Calculated properties

With PBE, we obtain for GaScAl₂O₆ in R3 ((11-20)-plane biaxial strain: -0.8%) an energy difference ΔE with respect to the unstrained lattice of 1.551 meV per atom and an average in-plane normal stress (+ tensile, − compressive) of -2.906 GPa.

Calculations on ordered Sn₀.₂₅Si₀.₇₅O₂ in C2/m with WC yield a conduction-band effective mass of 0.38 m₀.

Calculations on Mn₂ZrTiO₆ in R3 with LDA (remark: not the ground state) yield a mh* (harmonic average over directions) of 2.054 m₀ and a largest local magnetic moment (spin contribution) of 4.701 Bohr magnetons.

Calculations on a nanosheet of arsenic selenide (uniaxial strain εyy = +2.4%, y in-plane and ⊥ shortest lattice vector) with PBE0@PBE yield a calculated minimum direct band gap of 1.956 eV.

Calculations on Y2HfSiO7 in Cm with PBE yield a conduction-band effective mass of 0.50 m₀.

With PBE, we obtain for CsCl-type TiRu ((110)-plane biaxial strain: -0.8%) (remark: without LO-TO splitting) a highest optical phonon frequency at Γ of 226 cm⁻¹.

With optB88-vdW, we obtain for NbWMoS₆ in Cm ((100)-plane biaxial strain: -1%) a DOS near EF (about ±0.2 eV) of 0.358 states/eV per atom, an energy difference ΔE with respect to the unstrained lattice of 1.581 meV per atom and an average in-plane normal stress (+ tensile, − compressive) of -1.344 GPa.

With r²SCAN, we obtain for K₃NaLi₄S₄ in P-43m (remark: doubtful: it includes the strain energy of another functional's geometry) a formation energy per atom of -1.17 eV/atom.

Calculations on ordered Ge₀.₅Si₀.₅O₂ in P321 ((0001)-plane biaxial strain: -2.4%) with PBE yield an average volume per atom of 16.6 A^3/atom.

Calculations on GaAlNP in Pmc2₁ with HSE06@PBE yield a calculated minimum direct band gap of 1.104 eV.

Experimentally, SnS (Pnma) has a longitudinal speed of sound of 3715 m/s (ultrasonic pulse echo), a transverse speed of sound of 1.701 km/s (ultrasonic pulse echo) and a Debye temperature of 198 K (from elastic constants, ultrasonic pulse echo). With optB88-vdW, we obtain for rock-salt tin monosulfide a vL (polycrystal) of 4.596 km/s, a transverse acoustic velocity vT in polycrystalline form of 2.654 km/s and a Debye temperature from elastic wave velocities of 297.4 K.

Calculations on AlB3P4 in P-43m with PET-MAD-S 1.6 (machine-learned potential) yield an average volume per atom of 13.8 A^3/atom.